compound & system & functional & remark & isotropic part of the C-13 hyperfine tensor on the atom with the most spin, charge state -1 [MHz] \\
\hline
O at an interstitial site near the interface between (1-100)-oriented 4H-SiC and its SiO2 overlayer & 1.8 Å into the 4H-SiC from interface 2, bonded to 1 C + 1 Si at charge +2, bonded to 3 Si at charge -2 & hybrid DFT (HSE06) & one site in one model; this method missed its lab check & 139.2 \\